DFT results

formula & space group & method & formation energy [eV per atom] & experiment \\
\hline
Sc(NH$_{3}$)Cl$_{3}$ & P$\bar{1}$ & r2SCAN & -1.5 & - \\
NdPt$_{4}$Hg & F$\bar{4}$3m & r2SCAN & -0.8 & - \\
AuSn$_{2}$P & R$\bar{3}$m & r2SCAN & -0.1 & - \\
Sm5Ir3 & P4/ncc & r2SCAN & -0.8 & - \\
SmRh$_{4}$Sn$_{6}$ & I$\bar{4}$2m & r2SCAN & -0.6 & - \\
RbScW$_{2}$O$_{8}$ (rubidium scandium double tungstate) & P$\bar{3}$m1 & r2SCAN & -2.7 & - \\
ReGe2 & Pnma & r2SCAN & 0.2 & ReGe2 (phase not stated): formation enthalpy = -8.37 kJ/mol, or -0.0289 eV/atom (vapor-tension measurements) \\
GaAl8 & I4/mmm & r2SCAN & 0.0 & - \\
beta-magnesium molybdate & - & r2SCAN & -2.5 & formation enthalpy = -329.9 kcal/mol, or -2.384 eV/atom (298 K) \\
CoFe$_{8}$Ga$_{7}$Te$_{8}$O$_{48}$ & P312 & HSE06 & -1.4 & - \\
K2CoV2O7 & P-421m & r²SCAN+U & -2.3 & - \\
Sr$_{3}$(BO$_{3}$)As & P6$_{3}$/mmc & r²SCAN+rVV10 & -2.6 & - \\
ordered GeSe$_{0.5}$S$_{0.5}$ & Pmc2$_{1}$ & r²SCAN+rVV10 & -0.2 & - \\
CaY$_{2}$Te$_{4}$ & P2/m & r2SCAN & -1.8 & - \\
Ag$_{2}$CdSnTe$_{2}$Se$_{2}$ & P1 & r2SCAN & -0.3 & - \\
Cu$_{4}$Au$_{5}$ & I4/mmm & r2SCAN & 0.0 & - \\
ZnRh$_{2}$O$_{4}$ (zinc rhodium oxide) & Fd$\bar{3}$m & HSE06 & -1.2 & - \\
Ti4Ni2As3 & Amm2 & r2SCAN & -0.9 & - \\
MgTaN$_{2}$ & I4$_{1}$/amd & r2SCAN & -1.3 & - \\
LaY7Ni4F32 & Cm & r²SCAN+U & -3.9 & - \\
Cu3AsSeS3 & Cm & r2SCAN & -0.3 & - \\
MnNi$_{4}$ & I4/m & r2SCAN & -0.1 & - \\
PrTiSbO6 & P312 & r2SCAN & -2.8 & - \\
KSr$_{2}$BiF$_{8}$ & I4/mmm & r2SCAN & -3.5 & - \\
Cd(VO)$_{2}$(PO$_{4}$)$_{2}$ & P2$_{1}$/c & r²SCAN+U & -2.4 & - \\
Y$_{3}$HfIr$_{4}$ & P4/mmm & r2SCAN & -0.9 & - \\
Hf$_{2}$GaSi & P2$_{1}$/m & r2SCAN & -0.8 & - \\
RbY3Pt8 & R3m & r2SCAN & -0.9 & - \\
La2ZnRhO6 & P21/c & r2SCAN & -2.5 & - \\
ordered Mg$_{2}$In$_{2.5}$Ga$_{0.5}$ & P$\bar{1}$ & r2SCAN & -0.1 & - \\
Lu$_{2}$Fe$_{2}$P$_{2}$N & C2/m & r2SCAN & -1.0 & - \\
Y3GaO & Pnma & r2SCAN & -1.6 & - \\